Calculations on VCo7 [P-6m2] with r²SCAN yield a 3d-projected local density of states at the Fermi level per eV per vanadium atom of 0.57 and a 3d-projected local density of states at the Fermi level per eV per cobalt atom of 0.73.
With r²SCAN, we obtain for La2RuAg [Fm-3m] a 5d-projected local density of states at the Fermi level per eV per lanthanum atom of 0.61, a 4f-projected local density of states at the Fermi level per eV per lanthanum atom of 0.093, a 4d-projected local density of states at the Fermi level per eV per ruthenium atom of 0.69 and a 4d-projected local density of states at the Fermi level per eV per silver atom of 0.050.
Calculations on Sr3Cu2O7 [I4/mmm] with r²SCAN yield a 4d-projected local density of states at the Fermi level per eV per strontium atom of 0.025, a 3d-projected local density of states at the Fermi level per eV per copper atom of 0.23 and a 2p-projected local density of states at the Fermi level per eV per oxygen atom of 0.54.
With r²SCAN, we obtain for YPtAg2 [I4/mmm] a 4d-projected local density of states at the Fermi level per eV per yttrium atom of 0.38, a 5d-projected local density of states at the Fermi level per eV per platinum atom of 0.10 and a 4d-projected local density of states at the Fermi level per eV per silver atom of 0.042.
With r²SCAN, we obtain for HfZrNi2 [Amm2] a 5d-projected local density of states at the Fermi level per eV per hafnium atom of 0.55, a 4d-projected local density of states at the Fermi level per eV per zirconium atom of 0.63 and a 3d-projected local density of states at the Fermi level per eV per nickel atom of 0.20.
With r²SCAN, we obtain for YRu2B2 [I4/mmm] a 4d-projected local density of states at the Fermi level per eV per yttrium atom of 0.45, a 4d-projected local density of states at the Fermi level per eV per ruthenium atom of 0.43 and a 2p-projected local density of states at the Fermi level per eV per boron atom of 0.19.
Calculations on Sr3Ir2Sb4 [C2/m] with r2SCAN+rVV10 yield a 4d-projected local density of states at the Fermi level per eV per strontium atom of 0.27, a 5d-projected local density of states at the Fermi level per eV per iridium atom of 0.57, a 5s-projected local density of states at the Fermi level per eV per antimony atom of 0.025 and a 5p-projected local density of states at the Fermi level per eV per antimony atom of 0.28.
Calculations on Zr2S3 [R-3] with r²SCAN yield a 4d-projected local density of states at the Fermi level per eV per zirconium atom of 0.81 and a 3p-projected local density of states at the Fermi level per eV per sulfur atom of 0.084.
With r2SCAN+rVV10, we obtain for NaAu2Sb2 [C2/m] a 5d-projected local density of states at the Fermi level per eV per gold atom of 0.085, a 5s-projected local density of states at the Fermi level per eV per antimony atom of 0.017 and a 5p-projected local density of states at the Fermi level per eV per antimony atom of 0.36.
Calculations on Sc4Pd2AgGa [R-3m] with r²SCAN yield a 3d-projected local density of states at the Fermi level per eV per scandium atom of 0.72, a 4d-projected local density of states at the Fermi level per eV per palladium atom of 0.19, a 4d-projected local density of states at the Fermi level per eV per silver atom of 0.052, a 4s-projected local density of states at the Fermi level per eV per gallium atom of 0.030 and a 4p-projected local density of states at the Fermi level per eV per gallium atom of 0.30.
With r²SCAN, we obtain for CaCu2Ge2 [P4/nmm] a 3d-projected local density of states at the Fermi level per eV per calcium atom of 0.26, a 3d-projected local density of states at the Fermi level per eV per copper atom of 0.14, a 4s-projected local density of states at the Fermi level per eV per germanium atom of 0.055 and a 4p-projected local density of states at the Fermi level per eV per germanium atom of 0.46.
Calculations on Nb2PtAu2 [Immm] with r²SCAN yield a 4d-projected local density of states at the Fermi level per eV per niobium atom of 1.15, a 5d-projected local density of states at the Fermi level per eV per platinum atom of 0.50 and a 5d-projected local density of states at the Fermi level per eV per gold atom of 0.14.